Co8 Sc7 Sn7 (R3, rhombohedral) was studied in r2SCAN meta-GGA, where its bulk modulus equals 87 GPa.